Compound; Space group; Functional; Volume [Å³/atom]
tetragonal CaTc2Si2; I4/mmm, #139; r2SCAN; 17.4
cubic PmAu2Bi; Fm-3m, #225; r2SCAN; 23.7
CeNiGa6; P4/mmm; r2SCAN; 17.7
orthorhombic NpTcB4; Cmmm, #65; r2SCAN; 10.4